* L10 CoNi (110), film thickness 8.6 Å: r2SCAN+SOC net magnetization 1.3 μB per atom
* ordered In0.5Ga0.5S0.125Se0.875 (#8), Sn_Ga center (site 1 of 4), 1 out of 8: LDA (remark: doubtful) net magnetic moment of the simulation cell (spin only) 0.000 μB, largest on-site spin moment 0.000 μB
* ordered In0.25Al0.75P0.5As0.5 (#160): PBEsol volume per atom 23 Å³/atom
* TaNbSn (I4mm), (100) surface, 12.3 Å film: LDA N(E) within ~0.2 eV of EF 0.690 states/eV per atom
* BaMg2AgZn (I4mm), Cd substituting for Ag, 1 in 9: r2SCAN+SOC energy of substitution 0.0 eV
* Mn2Fe4PdPtCo4 (C2/m): rMS-RPBEl (remark: doubtful: it includes the strain energy of another functional's geometry) formation enthalpy -0.2 eV/atom
* ordered Sc2CS0.5Se0.5 (#187): r²SCAN N(E) within ~0.2 eV of EF 0.051 states/eV per atom
* ordered In0.75Al0.25P0.75Sb0.25 (#8), Te_Sb center, 1 out of 4: r²SCAN lattice parameter a 15.51 Å, b-axis length 4.249 Å, lattice parameter c 7.321 Å, mean dopant–neighbour distance over the 4 closest atoms 2.812 Å, ΔV/V (per-atom volumes) 0.821 %